DFT-r2SCAN gives Si on N's site in wurtzite GaN (P63mc) (charge -1, C3v symmetry) a mean Si–Ga distance (defect Si to 4 Ga neighbours) of 2.191 Å and a total spin moment m_spin of 0 μ_B.

DFT-r2SCAN predicts that Si_As in zinc-blende GaAs (No. 216) (q = -1, point group T_d) has an average distance between the defect Si and its 4 neighbouring Ga atoms in a supercell of 64 lattice sites sampled at a single k-point of 2.372 Å and a total spin moment m_spin of 0 μ_B.